Ca₄S₃Se (space group P4/mmm)
functional: HISS
computed E_g: 3.71 eV

VFe₄AlSi₂ (space group R3̄m), -2.25% (101̄0) biaxial strain
functional: GGA-PBEsol
energy difference ΔE with respect to the unstrained lattice: 18.68 meV atom⁻¹
avg. in-plane stress (+ = tension): -12.98 GPa

Ge₂SnTe₂S₂ (space group Cm)
functional: PET-OMAD-S (machine-learned potential)
B_0: 35 GPa

HfZrTa2Si2 (space group Fmm2)
functional: GGA-PBEsol
remark: without LO-TO splitting
highest Γ-point phonon frequency: 401 cm^-1